{"formula": "Tl2MgCr3F12", "sg": "R-3m", "xc": "r2SCAN+U", "mean Bader basin volume (Tl) [Å³]": 34.4, "mean Bader basin volume (Mg) [Å³]": 4.4, "mean Bader basin volume (Cr) [Å³]": 8.1, "mean Bader basin volume (F) [Å³]": 14.7}
{"formula": "BaLaCuSe2S", "sg": "Cmcm", "xc": "r2SCAN+rVV10", "mean Bader basin volume (Ba) [Å³]": 26.8, "mean Bader basin volume (La) [Å³]": 20.8, "mean Bader basin volume (Cu) [Å³]": 15.0, "mean Bader basin volume (Se) [Å³]": 33.7, "mean Bader basin volume (S) [Å³]": 27.5}
{"formula": "Au3ZnGa", "sg": "P2_1/m, #11", "xc": "r2SCAN", "mean Bader basin volume (Au) [Å³]": 20.4, "mean Bader basin volume (Zn) [Å³]": 11.9, "mean Bader basin volume (Ga) [Å³]": 13.6}
{"formula": "BaPd2Sb2", "sg": "P4/nmm, #129", "xc": "r2SCAN", "mean Bader basin volume (Ba) [Å³]": 26.0, "mean Bader basin volume (Pd) [Å³]": 22.2, "mean Bader basin volume (Sb) [Å³]": 26.2}
{"formula": "ScZrInGa", "sg": "P4mm, #99", "xc": "r2SCAN", "mean Bader basin volume (Sc) [Å³]": 13.1, "mean Bader basin volume (Zr) [Å³]": 17.5, "mean Bader basin volume (In) [Å³]": 27.4, "mean Bader basin volume (Ga) [Å³]": 23.3}
{"formula": "α-Hf(HPO4)2·H2O", "xc": "r2SCAN+rVV10", "mean Bader basin volume (Hf) [Å³]": 9.8, "mean Bader basin volume (H) [Å³]": 1.9, "mean Bader basin volume (P) [Å³]": 2.7, "mean Bader basin volume (O) [Å³]": 16.3}
{"formula": "HfTa4Mn5", "sg": "P4/mmm", "xc": "r2SCAN", "mean Bader basin volume (Hf) [Å³]": 13.7, "mean Bader basin volume (Ta) [Å³]": 14.6, "mean Bader basin volume (Mn) [Å³]": 14.3}
{"formula": "C3H9Cl2N5", "sg": "P-1, #2", "xc": "r2SCAN+rVV10", "mean Bader basin volume (C) [Å³]": 8.2, "mean Bader basin volume (H) [Å³]": 3.2, "mean Bader basin volume (N) [Å³]": 13.8, "mean Bader basin volume (Cl) [Å³]": 34.4}
{"formula": "Y2ZrCo", "sg": "Pnma, #62", "xc": "r2SCAN", "mean Bader basin volume (Y) [Å³]": 19.3, "mean Bader basin volume (Zr) [Å³]": 28.5, "mean Bader basin volume (Co) [Å³]": 28.7}
{"formula": "Na5Ce3Se8", "sg": "R-3m, #166", "xc": "r2SCAN+rVV10", "mean Bader basin volume (Na) [Å³]": 9.6, "mean Bader basin volume (Ce) [Å³]": 19.9, "mean Bader basin volume (Se) [Å³]": 38.8}
{"formula": "Ge3SiTe4", "sg": "Pmn2_1, #31", "xc": "r2SCAN+rVV10", "mean Bader basin volume (Ge) [Å³]": 20.3, "mean Bader basin volume (Si) [Å³]": 19.6, "mean Bader basin volume (Te) [Å³]": 32.2}
{"formula": "KScCu2P2", "sg": "P-3m1", "xc": "r2SCAN", "mean Bader basin volume (K) [Å³]": 20.9, "mean Bader basin volume (Sc) [Å³]": 10.5, "mean Bader basin volume (Cu) [Å³]": 15.8, "mean Bader basin volume (P) [Å³]": 24.9}
{"formula": "RbCoBr2F", "sg": "P21/m", "xc": "r2SCAN+U+rVV10", "mean Bader basin volume (Rb) [Å³]": 27.0, "mean Bader basin volume (Co) [Å³]": 11.4, "mean Bader basin volume (Br) [Å³]": 34.0, "mean Bader basin volume (F) [Å³]": 16.1}
{"formula": "Pr2Sc3Si4", "sg": "Pnma, #62", "xc": "r2SCAN", "mean Bader basin volume (Pr) [Å³]": 21.9, "mean Bader basin volume (Sc) [Å³]": 12.2, "mean Bader basin volume (Si) [Å³]": 28.7}
{"formula": "chalcopyrite MgSnAs2", "sg": "I-42d", "xc": "r2SCAN+rVV10", "mean Bader basin volume (Mg) [Å³]": 7.2, "mean Bader basin volume (Sn) [Å³]": 24.8, "mean Bader basin volume (As) [Å³]": 38.7}
{"formula": "Sr5CaAs4", "sg": "Immm, #71", "xc": "r2SCAN+rVV10", "mean Bader basin volume (Sr) [Å³]": 23.9, "mean Bader basin volume (Ca) [Å³]": 16.6, "mean Bader basin volume (As) [Å³]": 53.2}
{"formula": "BaCaMgGa", "sg": "F-43m, #216", "xc": "r2SCAN", "mean Bader basin volume (Ba) [Å³]": 30.8, "mean Bader basin volume (Ca) [Å³]": 18.0, "mean Bader basin volume (Mg) [Å³]": 34.7, "mean Bader basin volume (Ga) [Å³]": 44.9}
{"formula": "BaSrNiO4", "sg": "I4mm", "xc": "r2SCAN+U", "mean Bader basin volume (Ba) [Å³]": 21.8, "mean Bader basin volume (Sr) [Å³]": 16.6, "mean Bader basin volume (Ni) [Å³]": 7.2, "mean Bader basin volume (O) [Å³]": 12.9}
{"formula": "Ti3Ni3Rh", "sg": "P6_3/m, #176", "xc": "r2SCAN", "mean Bader basin volume (Ti) [Å³]": 10.0, "mean Bader basin volume (Ni) [Å³]": 13.5, "mean Bader basin volume (Rh) [Å³]": 22.3}
{"formula": "TiNi4As2", "sg": "P4_2/mnm, #136", "xc": "r2SCAN", "mean Bader basin volume (Ti) [Å³]": 11.0, "mean Bader basin volume (Ni) [Å³]": 11.2, "mean Bader basin volume (As) [Å³]": 16.5}
{"formula": "HfVAu4", "sg": "P4/mmm, #123", "xc": "r2SCAN", "mean Bader basin volume (Hf) [Å³]": 12.7, "mean Bader basin volume (V) [Å³]": 10.9, "mean Bader basin volume (Au) [Å³]": 20.5}
{"formula": "Ce2AsTe3", "sg": "P-4m2", "xc": "r2SCAN+rVV10", "mean Bader basin volume (Ce) [Å³]": 21.0, "mean Bader basin volume (As) [Å³]": 26.2, "mean Bader basin volume (Te) [Å³]": 34.9}
{"formula": "YCo12", "sg": "I4/mmm", "xc": "r2SCAN", "mean Bader basin volume (Y) [Å³]": 13.6, "mean Bader basin volume (Co) [Å³]": 12.0}
{"formula": "Ca4Cu4Si3", "sg": "Cmcm, #63", "xc": "r2SCAN", "mean Bader basin volume (Ca) [Å³]": 14.7, "mean Bader basin volume (Cu) [Å³]": 18.7, "mean Bader basin volume (Si) [Å³]": 27.6}
{"formula": "CrUS3", "sg": "Pnma, #62", "xc": "r2SCAN", "mean Bader basin volume (Cr) [Å³]": 10.3, "mean Bader basin volume (U) [Å³]": 19.3, "mean Bader basin volume (S) [Å³]": 23.1}
{"formula": "C18H10N4O4Zn", "sg": "P-1", "xc": "r2SCAN+rVV10", "mean Bader basin volume (Zn) [Å³]": 10.3, "mean Bader basin volume (C) [Å³]": 9.2, "mean Bader basin volume (O) [Å³]": 16.5, "mean Bader basin volume (N) [Å³]": 14.7, "mean Bader basin volume (H) [Å³]": 6.0}
{"formula": "Hf2TiCu", "sg": "P4/mmm", "xc": "r2SCAN", "mean Bader basin volume (Hf) [Å³]": 20.0, "mean Bader basin volume (Ti) [Å³]": 14.5, "mean Bader basin volume (Cu) [Å³]": 18.3}
{"formula": "CaIrBi2", "sg": "P4/nmm, #129", "xc": "r2SCAN+rVV10", "mean Bader basin volume (Ca) [Å³]": 13.8, "mean Bader basin volume (Ir) [Å³]": 23.6, "mean Bader basin volume (Bi) [Å³]": 30.8}
{"formula": "BiSe2Br4", "sg": "P-1, #2", "xc": "r2SCAN+rVV10", "mean Bader basin volume (Bi) [Å³]": 22.1, "mean Bader basin volume (Se) [Å³]": 27.5, "mean Bader basin volume (Br) [Å³]": 38.9}
{"formula": "Ce2TiReN6", "sg": "P2_1/c, #14", "xc": "r2SCAN", "mean Bader basin volume (Ce) [Å³]": 15.7, "mean Bader basin volume (Ti) [Å³]": 7.2, "mean Bader basin volume (Re) [Å³]": 9.8, "mean Bader basin volume (N) [Å³]": 11.7}
{"formula": "ScCo2B2", "sg": "I4/mmm", "xc": "r2SCAN", "mean Bader basin volume (Sc) [Å³]": 9.4, "mean Bader basin volume (Co) [Å³]": 10.9, "mean Bader basin volume (B) [Å³]": 9.6}
{"formula": "Ba2BiCoO5", "sg": "Cmc2_1, #36", "xc": "r2SCAN+U", "mean Bader basin volume (Ba) [Å³]": 23.9, "mean Bader basin volume (Bi) [Å³]": 19.9, "mean Bader basin volume (Co) [Å³]": 10.9, "mean Bader basin volume (O) [Å³]": 15.6}